Rh₂Co₅Ni [R3m, #160], (11-20)-oriented surface, 3.8 Å film | GGA-PBEsol | mean distance to the nearest neighbour 2.337 Å | distance between the film's outermost nuclei 2.523 Å | shortest distance between two atoms 2.217 Å
Mg₃S₂Se [Immm, #71], (1 0 0)-oriented surface, 9.3 Å film | HSE | mean distance to the nearest neighbour 2.523 Å | distance between the film's outermost nuclei 7.761 Å | shortest distance between two atoms 2.447 Å